clean Cu(111) surface, Cl atom (bonded to Al, and to Cu of the surface; Cl-Al 2.17 Å, Cl-surface Cu 2.56 Å; one of 2 alike) of intact adsorbed Al2Cl6, coverage 1.14 per nm²
functional: r2SCAN on r2SCAN+rVV10 geometries
remark: partly dissociated, with a bond stretched by over 18%; at best metastable, as a reacted form is lower
ground-state q_Bader(Cl): -0.76 e
atoms-in-molecules (AIM) charge on Cl with the core vacancy present and its charge counted: -0.08 e
core-hole-induced increase in the adsorbate's Bader electron count (overestimates CT): 0.45

H abstraction from adsorbed Mo((CH3)3CN)2(N(CH3)2)2, giving Mo(CH3C(CH2)(CH3)N)((CH3)3CN)(N(CH3)2)2* and H*, on Mo(110) at a CO precoverage of 4.6 nm⁻², 1.75 nm² cell
functional: harmonic transition-state theory on optB88-vdW//rev-vdW-DF2
remark: the same calculation in rev-vdW-DF2 missed its lab check on clean surfaces' barriers; any barrier to entering the layer is left out; may be too fast, as any rise to the separated fragments isn't counted
log10 γ (reaction probability per gas-phase collision with the surface, no blocking by the layer, 300 °C): 0.0

hexagonal La2O3 (P-3m1), F on O's site next to Y on La's site, charge +1, on the O site with 6 La at 2.73 Å
functional: r2SCAN meta-GGA
mean QTAIM charge q(O) of 2 atoms 2.2 Å from the centre of the defect: -1.39 e
mean QTAIM charge q(O) of 2 atoms 2.9 Å from the centre of the defect: -1.45 e
mean QTAIM charge q(La) of 2 atoms 3.1 Å from the centre of the defect: 2.10 e
Bader charge of one O atom 3.2 Å from the defect center: -1.36 e
mean QTAIM charge q(La) of 2 atoms 3.2 Å from the centre of the defect: 2.09 e
Bader charge of one O atom 3.3 Å from the defect center: -1.38 e

β-Si3N4(0001) with NH2 and NH coverages of 6.0 and 6.0 nm⁻², etch step (*N)SiF3 + HF(g) + MeOH(g) → *NH + CH3OH(g) + SiF4(g) (HF breaking the last Si-N back bond, with MeOH as the proton's relay; once the site has reacted with 2 HF; the site also has a dative bond), 1.50 nm² cell
functional: HSE06-D3(BJ)//r2SCAN+rVV10
remark: not checked against measurements; the reference surface relaxed to a lower form
E(slab with both reactants co-adsorbed) − E(slab) − ΣE(isolated molecules): -1.21 eV
reaction energy ΔE_r (free reactants → free products): -0.46 eV

dissociation of adsorbed RhF6 into adsorbed RhF5 and adsorbed F on the Si-terminated (011) surface of MnP-type RhSi (b < a < c setting) precovered with 7.6 Cl per nm², 1.58 nm² cell
functional: harmonic transition-state theory on optB88-vdW//rev-vdW-DF2
remark: the same calculation in rev-vdW-DF2 missed its lab check on clean surfaces' barriers; the layer rearranges into a higher form than its reference, and a lower one may exist; an adsorbed state may be short-lived; it may split as it lands; may be too fast, as any rise to the separated fragments isn't counted
log10(k_f/s⁻¹) at 200 °C: 10.5
log10(k_f/s⁻¹) at 300 °C: 10.9
log10(k_f/s⁻¹) at 400 °C: 11.2

hexagonal GaN, complex of the gallium vacancy and gallium-site indium, charge -1, spin 1, about Cs symmetry, nucleus: Ga with 4 N at 1.92 to 1.95 Å, 1.92 Å from the atom with the most spin, mean of 2 alike
functional: DD-PBE0 on HSE06 geometries
e²qQ/h for ⁶⁹Ga: 11.7 MHz
spin density integrated over the atom's Voronoi cell: -0.005 electrons

a-In–Ga–Zn–O with cation ratio In:Ga:Zn = 2:1:3, In atom (with a share of the trapped electrons; neighbours O at 2.08, 2.22, 2.26, 2.45 and 2.46 Å; nearest metal Zn at 2.58 Å; 4.91 Å from the defect) at interstitial H (charge -1; as a hydroxyl; nearest metals Zn at 2.4 Å, Ga at 2.4 Å, Zn at 2.4 Å, Zn at 2.7 Å and Ga at 3.1 Å)
functional: HSE06 ΔSCF on r2SCAN geometries
remark: not checked against measurements; a learned potential made the glass; it may ionize in a larger cell; metals trap two of the electrons, and in HSE06 such forms are almost never as stable as charge +1; without the cell's charged background, about 0.2 eV higher per unit of positive charge
In 3d binding energy relative to the average for indium in the defect-free film: -1.22 eV

h-BN, complex of nitrogen-site carbon and a boron-on-nitrogen antisite, at the measured lattice, charge 0, spin 1/2, about C1 symmetry, nucleus: N with 3 B at 1.47 to 1.48 Å, 2.76 Å from the atom with the most spin
functional: DD-PBE0 on HSE06 geometries
remark: the sign means little, as η is near 1
¹⁴N quadrupole coupling constant e²qQ/h: -0.49 MHz

cubic MgO (Fm-3m), oxygen-site boron, neutral, 3 unpaired electrons, 1e20 defects/cm³
functional: HSE06 (partly with r2SCAN force constants) + T-matrix and Boltzmann transport
remark: the same calculation in r2SCAN missed its lab check; leaves out scattering by the defect's spin or reorientation
mode-averaged phonon-defect scattering rate at 2 THz with only the interatomic force constants (IFCs) perturbed: 0.073 ns⁻¹
mode-averaged phonon-defect scattering rate at 3 THz with only the interatomic force constants (IFCs) perturbed: 0.46 ns⁻¹
mode-averaged phonon-defect scattering rate at 4 THz with only the interatomic force constants (IFCs) perturbed: 1.9 ns⁻¹
mode-averaged phonon-defect scattering rate at 6 THz with only the interatomic force constants (IFCs) perturbed: 18 ns⁻¹
mode-averaged phonon-defect scattering rate at 8 THz with only the interatomic force constants (IFCs) perturbed: 140 ns⁻¹
mode-averaged phonon-defect scattering rate at 12 THz with only the interatomic force constants (IFCs) perturbed: 130 ns⁻¹

a-In–Ga–Zn–O with cation ratio In:Ga:Zn = 1:1:4, Zn atom (bonded to 4 O; to 5 O without the defect; 2.47 Å from the defect) at an O vacancy (charge 0; the missing O was bonded to 2 Ga and 2 Zn; nearest metals Ga at 1.5 Å, Ga at 1.6 Å, Zn at 2.5 Å, Zn at 2.8 Å and Zn at 3.3 Å)
functional: HSE06 on r2SCAN geometries
remark: such values missed their lab check; a learned potential made the glass; includes a lasting rearrangement of the glass
electric quadrupole interaction constant C_Q(⁶⁷Zn): -15.0 MHz

anatase TiO2(001) without adsorbates, etch step *TiCl3 + HCl(g) → *TiCl3-Cl + H (on 1 Cl) (HCl splitting its H-Cl bond; once the site has reacted with 3 HCl), 1.28 nm² cell
functional: RPBE//r2SCAN+rVV10
remark: not checked against measurements; other bonds change too; the product isn't quite the equation's; the surface is metastable, as it has a lower form
energy of the product relative to the separated reactants: -0.40 eV

hydroxylated β-Ga2O3(010), with 5.8 terminal OH and 5.8 bridging OH per nm², reaction O-H* + In(NMe2)3 → O-In(NMe2)2* + HNMe2 (first ligand exchange), 1.37 nm² cell
functional: rev-vdW-DF2//r2SCAN+rVV10
remark: not checked against measurements
net reaction energy including product desorption, from separated reactants to separated products: -1.45 eV
energy of the separated products relative to the separated reactants, at the best site found: -2.31 eV
reaction energy excluding product desorption (separated reactants to adsorbed products): -1.64 eV
desorption energy of the gaseous product: 0.19 eV

initial transition state for neutral hydrolysis of the Si-Si bond of Si(SiH3)F2-SiH3 (cluster model of Si) in water, 6 further explicit waters, in pure water, associative path; at this point: Si-O forms and H transfer
functional: B3LYP-D4/C-PCM
distance between the central Si and the leaving Si: 2.356 angstrom
imaginary-mode frequency ν_i (magnitude): 608 cm-1
r(Si–O, forming): 1.942 angstrom
angle between the incoming and leaving groups at the reaction center: 90 °

Ca-substituted GaAs (F-43m, 3.12% Ca occupancy on the Ga site, 6.9×10²⁰ cm⁻³), periodic array of neutral dopants, at the undoped r2SCAN lattice, no spin-orbit coupling
functional: TASK on r2SCAN geometries
remark: not checked against measurements
CBM-referenced L-valley energy of the dopant-free host: 0.337 eV
doping-induced change in the conduction valley offset E_L − E_c: 0.025 eV

P-substituted ZnTe (F-43m, 3.12% P occupancy on the Te site, 5.6×10²⁰ cm⁻³), periodic array of neutral dopants, at the undoped r2SCAN+rVV10 lattice, no spin-orbit coupling
functional: LAK on r2SCAN geometries
remark: the same calculation in HSE06 missed its lab check
blue shift of the absorption edge: 0.249 eV
hole optical mass: 0.540 m_e
intraband plasma frequency: 1.19 eV

gas-phase formation of CuH and GeH3Cl from CuCl and GeH4 via ligand exchange
functional: PW6B95-D3(BJ)//ωB97X-D3(BJ)
remark: not checked against measurements; the saddle lies below the separated products
enthalpic barrier at 298 K from infinitely separated reactants along the singlet reaction path: 13.0 kJ/mol

dissociation of adsorbed CH3OH to adsorbed CH3O and H on Rh(111) with 1.3 preadsorbed acetylacetonate ligands per nm², 1.57 nm² cell, acac: acetylacetonate
functional: rev-vdW-DF2
remark: not checked against measurements
ΔE_r (each adsorbed species calculated separately): -0.04 eV

[WO3(C3H4O3)]²⁻ in aqueous solution, trigonal bipyramidal, singlet, ligand bound by 1 alcohol O and 1 carboxyl O; ligand, in any protonation state: L-lactate
functional: B3LYP-D4/C-PCM with 12 explicit outer waters
mean W–O(alcohol) bond length: 1.980 angstrom
average W–O bond distance for coordinated carboxy groups: 2.250 angstrom
mean W–O(oxido) bond length: 1.774 angstrom
H-bond count with outer waters (solute as donor): 0.00
no. of H-bonds accepted from outer H₂O: 9

rearranged amorphous Al2O3 with F, one impact of a neutral 15 eV Ar atom, incident along the normal, aimed at a point 0.1 Å from the highest Al atom, on a line that passes 0.84 Å from F 1.3 Å above the top and 0.10 Å from Al at the top, slab at 0 K
functional: r2SCAN meta-GGA
remark: not checked against measurements; one trajectory, not a mean; a learned potential made the glass
lasting change in total energy on going from the undisturbed target and free incident particle to the relaxed target plus any departed particles at rest: 1.37 eV

Ge dangling bond backed by two Si and one Ge near the interface of SiO2 on relaxed Si0.5Ge0.5(001), 0.5 Å into the Si0.5Ge0.5 from interface 2, total charge 0, reaction: Ge• + NH3 → Ge-NH2 + H
functional: r2SCAN + transition-state theory with a kT/h prefactor
remark: one path at one site in one model; the bonds that change differ from those named; the released atom ends up bonded, not free; not checked against measurements
base-10 logarithm of the reverse rate constant (s⁻¹) including zero-point energy at 125 °C: 8.8
base-10 logarithm of the reverse rate constant (s⁻¹) including zero-point energy at 400 °C: 10.7

reaction IrO(EtCp)* → IrO* + (EtCp)* on Ir(111)
functional: harmonic transition-state theory on RPBE//rev-vdW-DF2
remark: an adsorbate's ring lies on the surface, and has nearly left its metal; a much lower path may exist; DFT didn't follow the whole path
log10(k_f/s⁻¹) at 200 °C: -2.6
log10(k_f/s⁻¹) at 300 °C: 0.0
log10(k_f/s⁻¹) at 400 °C: 1.9

gaseous Sn(SiH3)3, name: tris(silyl)tin
functional: G0W0@ωB97X-D3(BJ)//ωB97X-D3(BJ)
remark: not checked against measurements
binding energy of occupied level 7 counted down from the HOMO, degenerate levels counted once: 14.7 eV
binding energy of occupied level 8 counted down from the HOMO, degenerate levels counted once: 17.8 eV
binding energy of occupied level 9 counted down from the HOMO, degenerate levels counted once: 18.4 eV

gaseous Rh(acac)3, name: tris(acetylacetonato)rhodium
functional: binary-encounter-Bethe (BEB) theory on G0W0 levels//ωB97X-D3(BJ)
remark: not checked against measurements
total electron-impact ionization cross section at 8 eV: 0.0316 Å²
total electron-impact ionization cross section at 10 eV: 1.32 Å²
total electron-impact ionization cross section at 12 eV: 3.60 Å²
total electron-impact ionization cross section at 15 eV: 8.71 Å²
total electron-impact ionization cross section at 20 eV: 20.5 Å²
total electron-impact ionization cross section at 30 eV: 37.6 Å²

Al3Sc (Pm-3m), randomly placed Pd atoms on Al sites, 12.0 per 100 lattice sites, or 16% of the Al sites
functional: GGA-PBEsol
smallest nearest-neighbour separation between palladium atoms: 2.85 angstrom
minimum Pd–Sc nearest-neighbor distance: 2.74 angstrom
minimum Pd–Al nearest-neighbor distance: 2.65 angstrom
smallest nearest-neighbour separation between scandium atoms: 3.85 angstrom
minimum Sc–Al nearest-neighbor distance: 2.78 angstrom
smallest nearest-neighbour separation between aluminum atoms: 2.72 angstrom